monoclinic TeSe2 [C2/m] was studied in hybrid DFT (HSE06), where its computed band gap equals 1.2 eV.